| crystal | space group | method | ΔH$_{f}$ [eV/atom] |
|---|---|---|---|
| Al2TiV3O8 | R-3m | r2SCAN meta-GGA | -2.90 |
| cubic Ba2HfOsO6 | Fm-3m, cubic | r2SCAN meta-GGA | -2.81 |
| ScZrC | P4/nmm, No. 129 | r2SCAN meta-GGA | -0.65 |
| Si2C2H | P3m1 | r2SCAN+rVV10 | -0.26 |
| Fe4NiAu2 | I4/mmm | r2SCAN meta-GGA | 0.03 |
| Ta$_{14}$Ni$_{35}$Pd$_{6}$Cu | Pm, No. 6 | r2SCAN meta-GGA | -0.32 |
| Y$_{13}$Ir$_{3}$O$_{24}$ | R-3, No. 148 | HSE06 hybrid DFT | -3.15 |
| Sb4Te2Se | R-3m | r2SCAN+rVV10 | -0.14 |
| NaAlSi | P4/nmm, No. 129 | r2SCAN+rVV10 | -0.14 |
| Zr$_{19}$Te$_{21}$ | P31m, No. 157 | r2SCAN meta-GGA | -1.03 |
| MnPd5Hg2 | C2/m | r2SCAN meta-GGA | -0.28 |
| BiSbSe3 | R3m | r2SCAN+rVV10 | -0.35 |